Calculations on the ligand transfer F* + AlCl(CH3)2 → Cl* + AlF(CH3)2, which hands Cl to the added Zr atom (originally bonded to 6 F; already with 1 Cl in place of as many F) on β-ZrF4(100) decorated with a single ZrF4 unit (1.54 nm² cell) with HSE06-D3(BJ)//r2SCAN+rVV10 (remark: not checked against measurements) yield a lowest bound-state energy found, referenced to the separated reactants of -1.75 eV and a ΔE (most strongly bound state found → separated products) of 1.99 eV.
Calculations on the ligand transfer F* + SiCl3(CH3) → Cl* + SiFCl2(CH3), which hands Cl to a top Zn atom (originally bonded to 5 F) on ZnF2(110) facet (1.65 nm² cell) with r2SCAN+rVV10 (remark: not checked against measurements) yield a lowest bound-state energy found, referenced to the separated reactants of -1.88 eV and a ΔE (most strongly bound state found → separated products) of 1.10 eV.
Calculations on the ligand transfer F* + BCl3 → Cl* + BFCl2, which hands Cl to a top La atom (originally bonded to 9 F; already with 1 Cl in place of as many F) on LaF3(0001) (1.33 nm² cell) with r2SCAN+rVV10 (remark: not checked against measurements) yield a lowest bound-state energy found, referenced to the separated reactants of -2.01 eV.